Computed values

Formula & Space group & Functional & Result \\
\hline
F1 O4 Pa1 V1 & C2/m & r2SCAN shifted to the HSE06 gap & 589 nm refractive index along an indicatrix axis inclined at 50° to a 2.24; n(589 nm) at 33° from c 2.30; refractive index along the b axis at 589 nm 2.37 \\
Cs1 F6 Sc1 Sr1 & Imma & DFT (r2SCAN) & Sc–F nearest-neighbor distance 1.99 angstrom; Sr–F nearest-neighbor distance 2.36 angstrom; Cs–F nearest-neighbor distance 3.05 angstrom \\